Simulation summary

1. MoHO2F* dissociation to MoO2F* + H* at the (110) surface of molybdenum: non-spin-polarized r2SCAN+rVV10//rev-vdW-DF2 (remark: the same calculation in rev-vdW-DF2 missed its lab check; these minima needn't be the lowest) ETS − E_min, with min the local minimum just before the transition state 0.189 eV, reverse barrier from the local minimum just after the transition state 0.334 eV
2. reaction CNH2* → NH2* + C* on Al3Ta(110): non-spin-polarized r2SCAN+rVV10//rev-vdW-DF2 in VASP (remark: the same calculation in rev-vdW-DF2 missed its lab check; these minima needn't be the lowest) ETS − E_min, with min the local minimum just before the transition state 0.783 eV, reverse barrier from the local minimum just after the transition state 2.071 eV
3. reaction B2* → 2 B* on NiSi(111): non-spin-polarized r2SCAN+rVV10//rev-vdW-DF2 in VASP (remark: the same calculation in rev-vdW-DF2 missed its lab check; these minima needn't be the lowest) ETS − E_min, with min the local minimum just before the transition state 0.358 eV, reverse barrier from the local minimum just after the transition state 0.085 eV
4. SiH2 dissociation into SiH and H on CoSi2(111): non-spin-polarized r2SCAN+rVV10//rev-vdW-DF2 (remark: the same calculation in rev-vdW-DF2 missed its lab check; these minima needn't be the lowest) ETS − E_min, with min the local minimum just before the transition state 0.911 eV, reverse barrier from the local minimum just after the transition state 0.181 eV